compound, symmetry, method, enthalpy of formation [eV per atom]
trigonal ordered K0.5Li0.5BeSb, P-3m1, DFT-r2SCAN, -0.3